Calculated properties

r2SCAN meta-GGA run on LaZn2Al2 in I4/mmm, no. 139 finished: heat of formation = -0.51 eV per atom
r2SCAN meta-GGA run on Mg2Sn3 in Imma, no. 74 finished: ratio of absorption cross-section to particle volume for a small sphere suspended in water at wavelengths of 400 to 700 nm = 21 μm²/μm³, ratio of absorption cross-section to particle volume for a small sphere suspended in water at wavelengths of 700 to 1350 nm = 0.87 μm²/μm³
r2SCAN+rVV10 run on UHBr2 in P63/mmc finished: average QTAIM atomic volume of U = 20.4 Å³, average QTAIM atomic volume of H = 7.4 Å³, average QTAIM atomic volume of Br = 34.0 Å³
r2SCAN shifted to the HSE06 gap run on K2Si4O9 (potassium tetrasilicate) in P-1, no. 2 finished: photon energy at which the direct absorption coefficient reaches 1 μm⁻¹ = 6.61 eV, calculated onset energy in excess of the band gap E_g = 0.34 eV, photon energy at which the direct absorption coefficient reaches 10 μm⁻¹ = 8.81 eV, direct absorption coefficient at 589 nm = 0.00 per μm, ideal solar cell efficiency η (thickness L = 0.5 μm, direct absorption) = 0.0 %
r2SCAN meta-GGA run on Cr2Mn2Fe2GeSi in P-4m2, no. 115 finished: net spin moment = 0.67 μB per atom
r2SCAN meta-GGA run on LaPd4As2 in Cmmm finished: Re ε_r at 633 nm wavelength = -0.02, ε_2 at 633 nm = 16
r2SCAN meta-GGA run on HfZr3O in Pm-3m finished: absorptive part of the interband relative permittivity at 3 eV = 12, absorptive part of the interband relative permittivity at 5 eV = 7.5
r2SCAN meta-GGA run on Sc4Ir3Al in P4/mmm, no. 123 finished: absorptive part of the interband relative permittivity at 3 eV = 9.8, absorptive part of the interband relative permittivity at 5 eV = 15